formula	space group	case	method	result
IrPSe	P213	-	derived from HSE06, and from the study of doping limits (r2SCAN, against HSE06's band edges)	energy difference between the n-type and p-type doping limits 1.80 eV
Ba3Rh4Sn4	I-43m	-	r2SCAN meta-GGA	volume 26 Å³ per atom
BiO24Sr8Zr7	P-1	-	r2SCAN0	total magnetic moment per atom 0.0 μB/atom
Hf3TaN	Pm-3m	-	r2SCAN meta-GGA	volume 18 Å³ per atom
Cu2La3Pd3	Cmcm	-	r2SCAN meta-GGA	total magnetic moment per atom 0.0 μB/atom
8H-SiC	P63mc	Ti on Si's site	the study of a defect (r2SCAN, against HSE06's band edges)	defect formation energy at mid-gap under the most favorable growth conditions 2.34 eV
Ge3Se2Te	P3m1	-	vdW-DF3-opt2	density ρ 5.73 g/cm^3; energy relative to competing phases 8 meV per atom
magnesium oxide (MgO)	-	-	derived from the study of a defect (r2SCAN, against HSE06's band edges), and from the study of self-trapping (r2SCAN, with the carrier's self-interaction removed)	energy cost of replacing a hole with a proton -0.28 eV
Ag2Se3SnTeZn	Cm	neutral vacant Ag site (Vac_Ag), Ag-rich	r2SCAN+rVV10	formation energy E_f 0.4 eV
TiFeP	Pnma	(210) surface	r2SCAN meta-GGA	hydrogen adsorption energy calculated with the r²SCAN functional -0.832 eV
ZrMn2	P63/mmc	(10-12) surface	r2SCAN meta-GGA	WF 3.7 eV
fergusonite lutetium niobate	-	-	r2SCAN meta-GGA	density ρ 7.75 g/cm^3; energy relative to competing phases -105 meV per atom; cohesive energy 7.11 eV atom⁻¹